DFT results

r2SCAN-D4/SMD//B3LYP-D4 gives the aqueous cleavage of the Si-N bond of SiF3-N(CH3)SiH3 (a cluster model of SiCN) by water (3 further explicit waters, in pure water, associative path) (remark: this method missed its lab check) a G(reactant complex) − G(separated reactants) at 25 °C of 21.9 kJ mol⁻¹, a Gibbs free energy of the first transition state (Si-O bond formation) relative to the separated reactants at 25 °C of 37.2 kJ mol⁻¹, a ΔG(INT1, adduct) at 25 °C relative to separated reactants of 6.5 kJ mol⁻¹, a G(TS2) − G(separated reactants) for H transfer at 25 °C of 36.9 kJ mol⁻¹, a Gibbs free energy change from the separated reactants to the second intermediate, an adduct, at 25 °C of -27.2 kJ mol⁻¹ and a free energy of the product complex with respect to the isolated reactants at 25 °C of -67.4 kJ mol⁻¹.

LC-ωPBE-D3(BJ)/SMD//B3LYP-D4 predicts that Si–Si bond oxidation in SiH2(OH)-SiH3 (Si cluster model) by aqueous ClO⁻ (single-step oxidation in 1 M etchant, 3 extra water molecules treated explicitly) (remark: this method missed its lab check) has a G(reactant complex) − G(separated reactants) at 25 °C of 20.9 kJ mol⁻¹, a Gibbs energy of the transition state relative to the separated reactants (2 Si-O bonds form, Si-Si breaks and O-Cl breaks, 25 °C) of 44.1 kJ/mol and a free energy of the product complex with respect to the isolated reactants at 25 °C of -483.4 kJ mol⁻¹.

PBE0-D3(BJ)/SMD//B3LYP-D4 predicts that the Si–N bond-breaking reaction between H2F3⁻ and a cluster mimicking silicon nitride (SiH(OH)2-NHSiH3) under aqueous conditions (with 3 extra explicit water molecules and 1 M etchant, via an associative route) (remark: this method missed its lab check) has a G(reactant complex) − G(separated reactants) at 25 °C of 13.7 kJ mol⁻¹, a Gibbs free energy difference ΔG at 25 °C of transition state 1 (Si-F formation accompanied by H transfer) with respect to the sum of the isolated reactants of 47.7 kJ mol⁻¹, a ΔG(INT) vs. separated reactants (adduct, 25 °C) of -4.4 kJ mol⁻¹ and a free energy of the product complex with respect to the isolated reactants at 25 °C of -39.2 kJ mol⁻¹.

ωB97M-V/C-PCM//B3LYP-D4 predicts that the oxidation of the Si-C bond in Si(OSiH3)(OH)2-CH3 (a low-k organosilicate cluster model) by peroxyacetic acid in aqueous solution (3 additional explicit water molecules, 1 M etchant, stepwise oxidation) (remark: this method missed its lab check) has a G(reactant complex) − G(separated reactants) at 25 °C of 25.9 kJ mol⁻¹, a G_rel of the 1st TS (Si–O formation with 4-fold H transfer, 25 °C, separated reactants as reference) of 113.0 kJ mol⁻¹, a ΔG(INT) vs. separated reactants (adduct, 25 °C) of 64.3 kJ mol⁻¹ and a free energy of the product complex with respect to the isolated reactants at 25 °C of -319.4 kJ mol⁻¹.

ωB97M-V/C-PCM//B3LYP-D4 predicts that Sn–O bond cleavage in Sn(OH)3-OSn(OH)3 (a cluster model of SnO2) by H2PO4⁻ in aqueous solution (extra explicit waters: 3, etchant: 1 M, path: new group binds to the metal first) (remark: this method missed its lab check; includes the metal's uptake of water; the metal may hold too few waters; forms with a further bridge, which can be much lower, were left out) has a G(reactant complex) − G(separated reactants) at 25 °C of -106.7 kJ mol⁻¹, a Gibbs free energy of the first transition state (Sn-O bond formation) relative to the separated reactants at 25 °C of -95.1 kJ mol⁻¹, a ΔG(separated reactants → intermediate) at 25 °C, with the bond still intact and a new ligand other than water on the metal of -138.9 kJ mol⁻¹ and a free energy of the product complex with respect to the isolated reactants at 25 °C of -113.3 kJ mol⁻¹.

PBE0-D3(BJ)/SMD//B3LYP-D4 gives the cleavage of the Si-N bond in Si(NH2)F2-N(SiH3)2 (Si3N4 cluster model) by aqueous HF in the presence of HCl (1 M pre-complexed etchant, +3 explicit H2O, associative route) (remark: this method missed its lab check) a G(reactant complex) − G(separated reactants) at 25 °C of 14.4 kJ mol⁻¹, a ΔG(INT1, adduct) at 25 °C relative to separated reactants of -33.6 kJ mol⁻¹, a free energy of the second transition state (Si–O bond formation and hydrogen transfer) with respect to the isolated reactants at 25 °C of -22.2 kJ mol⁻¹, a Gibbs free energy change from the separated reactants to the second intermediate, an adduct, at 25 °C of -26.6 kJ mol⁻¹, a Gibbs free energy of the third intermediate (adduct) relative to the separated reactants at 25 °C of -75.4 kJ mol⁻¹ and a ΔG_TS4 relative to the sum of the isolated reactants (H transfer, T = 25 °C) of -61.3 kJ mol⁻¹.

PBE0-D3(BJ)/SMD//B3LYP-D4 predicts that the aqueous cleavage of the Si-H bond of Si(SiH3)2(OH)-H (a cluster model of silicon) by acid hydrolysis with H3O⁺ (3 further explicit waters, etchant at 1 mol/L, direct path with no adduct) (remark: this method missed its lab check; probably too high, as the hydronium must stay beside the bond) has a G(reactant complex) − G(separated reactants) at 25 °C of 23.7 kJ mol⁻¹, an activation free energy ΔG‡ for Si–H scission with Si–O bond formation and 2 H transfers at 25 °C (referenced to infinitely separated reactants) of 108.3 kJ mol⁻¹ and a free energy of the product complex with respect to the isolated reactants at 25 °C of -31.1 kJ mol⁻¹.

r2SCAN-D4/SMD//B3LYP-D4 gives the aqueous cleavage of the Al-N bond of Al(OH)F(H2O)-NHAl(OH)2(H2O) (a cluster model of AlN) by water (3 further explicit waters, in pure water, hydrolysis) (remark: this method missed its lab check; includes the metal's uptake of water; the metal may hold too few waters; forms with a further bridge, which can be much lower, were left out) a G(reactant complex) − G(separated reactants) at 25 °C of -21.3 kJ mol⁻¹, a Gibbs energy of the activated complex for aluminum–nitrogen bond rupture minus that of the isolated reactants at 25 °C of 27.7 kJ mol⁻¹ and a free energy of the product complex with respect to the isolated reactants at 25 °C of -76.8 kJ mol⁻¹.

r2SCAN-D4/SMD//B3LYP-D4 predicts that the aqueous cleavage of the Si-O bond of Si(OH)3-OSi(OH)3 (a cluster model of SiO2) by H3PO4 (2 further explicit waters, etchant at 1 mol/L, associative path) (remark: this method missed its lab check) has a G(reactant complex) − G(separated reactants) at 25 °C of -8.6 kJ mol⁻¹, a Gibbs free energy of the first transition state (Si-O bond formation) relative to the separated reactants at 25 °C of 36.1 kJ mol⁻¹, a ΔG(INT1, adduct) at 25 °C relative to separated reactants of 32.6 kJ mol⁻¹, a G(TS2) − G(separated reactants) for H transfer at 25 °C of 54.2 kJ mol⁻¹, a Gibbs free energy change from the separated reactants to the second intermediate, an adduct, at 25 °C of 48.7 kJ mol⁻¹ and a Gibbs free energy of TS3 (Si-O bond cleavage) relative to the separated reactants at 25 °C of 68.6 kJ mol⁻¹.

ωB97M-V/SMD//B3LYP-D4 predicts that the wet-etch step in which HF and H3O⁺ in water jointly break the Ti-O bond of the TiO2 cluster model Ti(OH)3-OTi(OH)3 (explicit solvation by 3 extra waters, 1 molar etchant in preassociated form, bond from metal to entering group formed first) (remark: this method missed its lab check; includes the metal's uptake of water; the metal may hold too few waters; forms with a further bridge, which can be much lower, were left out) has a G(reactant complex) − G(separated reactants) at 25 °C of -46.8 kJ mol⁻¹, a Gibbs free energy difference ΔG at 25 °C of transition state 1 (Ti-F formation accompanied by H transfer) with respect to the sum of the isolated reactants of -33.2 kJ mol⁻¹, a ΔG(separated reactants → intermediate) at 25 °C, with the bond still intact and a new ligand other than water on the metal of -88.8 kJ mol⁻¹ and a free energy of the product complex with respect to the isolated reactants at 25 °C of -51.4 kJ mol⁻¹.

LC-ωPBE-D3(BJ)/SMD//B3LYP-D4 gives the aqueous oxidation of the Si-H bond of Si-H at a corner of a ten-atom cage cut from silicon and capped with H, as on a (111) face (a cluster model of silicon) by peracetic acid with HF (microsolvated by 3 additional waters, 1 M etchant with its components preassociated, oxidation in a single step) (remark: this method missed its lab check) a G(reactant complex) − G(separated reactants) at 25 °C of 18.4 kJ mol⁻¹, a Gibbs free energy of activation relative to the separated reactants at 25 °C (Si–O and H–O forming, Si–H and O–O breaking, 2 H transferred) of 153.6 kJ mol⁻¹ and a free energy of the product complex with respect to the isolated reactants at 25 °C of -385.6 kJ mol⁻¹.

ωB97M-V/C-PCM//B3LYP-D4 gives the aqueous oxidation of the Al-P bond of Al(OH)2(H2O)-PH2 (a cluster model of AlP) by Br2 (3 further explicit waters, etchant at 1 mol/L, multistep oxidation) (remark: this method missed its lab check; includes the metal's uptake of water; the metal may hold too few waters) a G(reactant complex) − G(separated reactants) at 25 °C of -5.4 kJ mol⁻¹, a Gibbs energy of the intermediate relative to the separated reactants (with the bond whole and no new group other than water on the metal after the oxidant has split, 25 °C) of -206.9 kJ/mol and a free energy of the product complex with respect to the isolated reactants at 25 °C of -367.7 kJ mol⁻¹.

ωB97M-V/SMD//B3LYP-D4 gives the aqueous oxidation of the Si-Si bond of Si(OH)3-Si(SiH3)(GeH3)2 (a cluster model of SiGe) by HO2⁻ (3 further explicit waters, etchant at 1 mol/L, multistep oxidation) (remark: this method missed its lab check) a G(reactant complex) − G(separated reactants) at 25 °C of -18.6 kJ mol⁻¹, a Gibbs free energy difference ΔG at 25 °C of transition state 1 (Si-O formation accompanied by H transfer) with respect to the sum of the isolated reactants of 16.0 kJ mol⁻¹, a ΔG(INT) vs. separated reactants (adduct, 25 °C) of -8.4 kJ mol⁻¹, a Gibbs free energy change from the separate reactants to transition state 2 (Si–O bond formation, Si–Si and O–O bond rupture, H transfer) at 25 °C of 16.4 kJ mol⁻¹ and a free energy of the product complex with respect to the isolated reactants at 25 °C of -527.4 kJ mol⁻¹.

ωB97M-V/SMD//B3LYP-D4 gives the aqueous oxidation of the Si-H bond of SiH(CH3)2-H (a cluster model of hydrogen-rich SiC or SiCO) by HO2⁻ (single-step oxidation in 1 M etchant, 3 extra water molecules treated explicitly) (remark: this method missed its lab check) a G(reactant complex) − G(separated reactants) at 25 °C of 17.4 kJ mol⁻¹, a ΔGTS relative to separated reactants, Si-O formation, H-O formation, Si-H scission, O-O scission and H transfer, 25 °C of 90.6 kJ mol⁻¹ and a free energy of the product complex with respect to the isolated reactants at 25 °C of -425.8 kJ mol⁻¹.

LC-ωPBE-D3(BJ)/SMD//B3LYP-D4 predicts that the aqueous oxidation of the Ge-Si bond of GeH2-Si on an edge of a ten-atom cage cut from silicon and capped with H, as on a (100) face, with Si elsewhere (a cluster model of SiGe) by peracetic acid (3 further explicit waters, etchant at 1 mol/L, multistep oxidation) (remark: this method missed its lab check) has a G(reactant complex) − G(separated reactants) at 25 °C of 20.3 kJ mol⁻¹, a Gibbs free energy of the first transition state (Si-O bond formation) relative to the separated reactants at 25 °C of 107.5 kJ mol⁻¹, a free energy ΔG_int at 25 °C of the reaction intermediate prior to bond scission relative to the free reactants of 105.3 kJ mol⁻¹, a Gibbs energy of the second transition state relative to the separated reactants (Ge-O forms, Ge-Si breaks, O-O breaks and H transfer, 25 °C) of 131.7 kJ/mol and a free energy of the product complex with respect to the isolated reactants at 25 °C of -374.4 kJ mol⁻¹.

PBE0-D3(BJ)/SMD//B3LYP-D4 gives Sn–O bond cleavage in Sn(OH)2F-OSn(OH)3 (a cluster model of SnO2) by OH⁻ in aqueous solution (explicit solvation by 3 extra waters, 1 molar etchant, hydrolytic mechanism) (remark: this method missed its lab check; includes the metal's uptake of water; the metal may hold too few waters; forms with a further bridge, which can be much lower, were left out) a G(reactant complex) − G(separated reactants) at 25 °C of -152.3 kJ mol⁻¹ and a Gibbs energy of the activated complex for tin–oxygen bond rupture minus that of the isolated reactants at 25 °C of -109.4 kJ mol⁻¹.